PBE0-D3(BJ) predicts that the gas-phase reaction PCl2(NCO) → PCl2 + NCO (remark: not checked against measurements) has a ΔH_diss(298 K) of the bond of 343.2 kJ/mol and a ΔS_rxn at 298 K and 1 bar of 157 J/(mol K). r²SCAN-D4//PBE0-D3(BJ) gives the gas-phase reaction SnCl4(SMe2) → SnCl4 + Me2S (remark: not checked against measurements) a ΔH_diss(298 K) of the bond of 53.2 kJ/mol. r²SCAN-D4//PBE0-D3(BJ) predicts that the gas-phase reaction GaH2F → GaHF + H (remark: not checked against measurements) has a ΔH_diss(298 K) of the bond of 317.7 kJ/mol. PBE0-D3(BJ) gives the gas-phase reaction WO2(NH2)2 → WO2(NH2) + NH2 (remark: not checked against measurements) a ΔH_diss(298 K) of the bond of 411.0 kJ/mol and a ΔS_rxn at 298 K and 1 bar of 171 J/(mol K). CCSD(T)//PBE0-D3(BJ) predicts that the gas-phase reaction TeHI → TeH + I (remark: spin-orbit coupling is treated only roughly) has a ΔH_diss(298 K) of the bond of 153.1 kJ/mol. ωB97M-V//PBE0-D3(BJ) gives the gas-phase reaction GaCl(NH2)2 → Ga(NH2)2 + Cl (remark: not checked against measurements) a ΔH_diss(298 K) of the bond of 444.4 kJ/mol, a Gibbs energy change on reaction at 298 K and 1 bar of 406 kJ/mol, a Gibbs energy change on reaction at 500 K and 1 bar of 380 kJ/mol and a Gibbs energy change on reaction at 700 K and 1 bar of 354 kJ/mol. CCSD(T)//PBE0-D3(BJ) gives the gas-phase reaction MoO2Cl2(OH2) → MoO2Cl2 + H2O a ΔH_diss(298 K) of the bond of 35.6 kJ/mol. ωB97M-V//PBE0-D3(BJ) gives the gas-phase reaction WCl5(OH) → WCl5 + OH (remark: not checked against measurements; spin-orbit coupling is treated only roughly) a ΔH_diss(298 K) of the bond of 260.3 kJ/mol, a Gibbs energy change on reaction at 298 K and 1 bar of 215 kJ/mol, a Gibbs energy change on reaction at 500 K and 1 bar of 185 kJ/mol and a Gibbs energy change on reaction at 700 K and 1 bar of 156 kJ/mol. r²SCAN-D4//PBE0-D3(BJ) predicts that the gas-phase reaction Te(OtBu)2 → Te(OtBu) + OtBu (remark: not checked against measurements) has a ΔH_diss(298 K) of the bond of 225.5 kJ/mol. r²SCAN-D4//PBE0-D3(BJ) predicts that the gas-phase reaction AsH2(SH) → AsH2 + SH (remark: not checked against measurements) has a ΔH_diss(298 K) of the bond of 248.1 kJ/mol. CCSD(T)//PBE0-D3(BJ) predicts that the gas-phase reaction ReF → Re + F (remark: a ground state's spin is unsure) has a ΔH_diss(298 K) of the bond of 391.4 kJ/mol. r²SCAN-D4//PBE0-D3(BJ) predicts that the gas-phase reaction RhCp(C4H6) → RhCp + butadiene (C4H6: butadiene) (remark: not checked against measurements) has a ΔH_diss(298 K) of the bond of 346.4 kJ/mol. ωB97M(2)//PBE0-D3(BJ) predicts that the gas-phase reaction PCl2(OSiMe3) → PCl2 + OSiMe3 (remark: not checked against measurements) has a ΔH_diss(298 K) of the bond of 435.1 kJ/mol. PBE0-D3(BJ) gives the gas-phase reaction TiF4(AsH3) → TiF4 + AsH3 (remark: not checked against measurements) a ΔH_diss(298 K) of the bond of 12.5 kJ/mol and a ΔS_rxn at 298 K and 1 bar of 117 J/(mol K). r²SCAN-D4//PBE0-D3(BJ) gives the gas-phase reaction WCl2(NH2)4 → WCl2(NH2)3 + NH2 (remark: not checked against measurements) a ΔH_diss(298 K) of the bond of 201.2 kJ/mol. CCSD(T)//PBE0-D3(BJ) predicts that the gas-phase reaction SEt → S + Et (remark: not checked against measurements) has a ΔH_diss(298 K) of the bond of 291.9 kJ/mol. ωB97M(2)//PBE0-D3(BJ) predicts that the gas-phase reaction Ga(nacnac)3 → Ga(nacnac)2 + nacnac (nacnac: N,N'-dimethyl-2,4-pentanediiminato) (remark: not checked against measurements; the program warned about an electronic state) has a ΔH_diss(298 K) of the bond of 336.4 kJ/mol. ωB97M(2)//PBE0-D3(BJ) gives the gas-phase reaction Pt(vtms)(CO)3 → Pt(vtms)(CO)2 + CO (vtms: vinyltrimethylsilane) (remark: not checked against measurements) a ΔH_diss(298 K) of the bond of 15.0 kJ/mol. PBE0-D3(BJ) predicts that the gas-phase reaction SiMe2(OH)2 → SiMe2(OH) + OH (remark: not checked against measurements) has a ΔH_diss(298 K) of the bond of 536.4 kJ/mol and a ΔS_rxn at 298 K and 1 bar of 169 J/(mol K). ωB97M-V//PBE0-D3(BJ) gives the gas-phase reaction Hf(OMe)4(SMe2) → Hf(OMe)4 + Me2S (remark: not checked against measurements) a ΔH_diss(298 K) of the bond of 41.8 kJ/mol, a Gibbs energy change on reaction at 298 K and 1 bar of -2 kJ/mol, a Gibbs energy change on reaction at 500 K and 1 bar of -33 kJ/mol and a Gibbs energy change on reaction at 700 K and 1 bar of -64 kJ/mol. PBE0-D3(BJ) predicts that the gas-phase reaction Cd(OMe)2 → Cd(OMe) + OMe (remark: not checked against measurements) has a ΔH_diss(298 K) of the bond of 249.5 kJ/mol and a ΔS_rxn at 298 K and 1 bar of 161 J/(mol K). ωB97M-V//PBE0-D3(BJ) predicts that the gas-phase reaction Sn(OH)3 → Sn(OH)2 + OH (remark: not checked against measurements) has a ΔH_diss(298 K) of the bond of 174.8 kJ/mol, a Gibbs energy change on reaction at 298 K and 1 bar of 139 kJ/mol, a Gibbs energy change on reaction at 500 K and 1 bar of 113 kJ/mol and a Gibbs energy change on reaction at 700 K and 1 bar of 87 kJ/mol. ωB97M(2)//PBE0-D3(BJ) gives the gas-phase reaction Cr(CO)5(PEt3) → Cr(CO)4(PEt3) + CO (remark: this method missed its lab check) a ΔH_diss(298 K) of the bond of 195.4 kJ/mol. ωB97M-V//PBE0-D3(BJ) predicts that the gas-phase reaction ZrCp2Cl2 → ZrCpCl2 + Cp (remark: not checked against measurements) has a ΔH_diss(298 K) of the bond of 370.3 kJ/mol, a Gibbs energy change on reaction at 298 K and 1 bar of 304 kJ/mol, a Gibbs energy change on reaction at 500 K and 1 bar of 260 kJ/mol and a Gibbs energy change on reaction at 700 K and 1 bar of 217 kJ/mol. ωB97M-V//PBE0-D3(BJ) gives the gas-phase reaction Co(C2Me2)(CO)2(NO) → Co(CO)2(NO) + butyne (C2Me2: 2-butyne, butyne: 2-butyne) (remark: this method missed its lab check; the functionals disagree widely; spin-contaminated) a ΔH_diss(298 K) of the bond of 78.8 kJ/mol, a Gibbs energy change on reaction at 298 K and 1 bar of 29 kJ/mol, a Gibbs energy change on reaction at 500 K and 1 bar of -6 kJ/mol and a Gibbs energy change on reaction at 700 K and 1 bar of -39 kJ/mol. ωB97M(2)//PBE0-D3(BJ) predicts that the gas-phase reaction Ti(OMe)3(OtBu) → Ti(OMe)3 + OtBu (remark: not checked against measurements) has a ΔH_diss(298 K) of the bond of 405.9 kJ/mol. CCSD(T)//PBE0-D3(BJ) predicts that the gas-phase reaction Zr(OMe)3(OEt) → Zr(OMe)3 + OEt (remark: not checked against measurements) has a ΔH_diss(298 K) of the bond of 475.1 kJ/mol. PBE0-D3(BJ) gives the gas-phase reaction BiMe2I → BiMe2 + I (remark: not checked against measurements) a ΔH_diss(298 K) of the bond of 225.3 kJ/mol and a ΔS_rxn at 298 K and 1 bar of 124 J/(mol K). PBE0-D3(BJ) predicts that the gas-phase reaction ZnMe(OtBu) → ZnMe + OtBu (remark: not checked against measurements) has a ΔH_diss(298 K) of the bond of 353.0 kJ/mol and a ΔS_rxn at 298 K and 1 bar of 153 J/(mol K). ωB97M-V//PBE0-D3(BJ) gives the gas-phase reaction ZnMe(OSiH3) → Zn(OSiH3) + Me (remark: this method missed its lab check) a ΔH_diss(298 K) of the bond of 323.9 kJ/mol, a Gibbs energy change on reaction at 298 K and 1 bar of 282 kJ/mol, a Gibbs energy change on reaction at 500 K and 1 bar of 251 kJ/mol and a Gibbs energy change on reaction at 700 K and 1 bar of 221 kJ/mol. ωB97M(2)//PBE0-D3(BJ) predicts that the gas-phase reaction LaCp2I → LaCp2 + I (remark: not checked against measurements) has a ΔH_diss(298 K) of the bond of 396.3 kJ/mol. ωB97M(2)//PBE0-D3(BJ) predicts that the gas-phase reaction Mg(iPr)2 → Mg(iPr) + iPr (remark: not checked against measurements) has a ΔH_diss(298 K) of the bond of 206.6 kJ/mol.